Computed values

When the reaction CH2C(O)CHCC(C)CC* + O* → CHC(O)CHCC(C)CC* + OH* on Ru(10-11) is calculated with r²SCAN+rVV10//rev-vdW-DF2 (remark: the same calculation in rev-vdW-DF2 missed its lab check), the activation barrier with respect to the separately adsorbed reactants is 1.26 eV.